| compound | space group | method | total magnetic moment per atom [μ_B/atom] |
|---|---|---|---|
| monoclinic CoMnS3 | #11 | r²SCAN | 0.80 |